Computed values

At the PET-OMat-S (machine-learned potential) level, In2AlGaP2As2 [Cmm2] shows a total-energy difference E − E(ordered P2) of 0.034 meV per atom.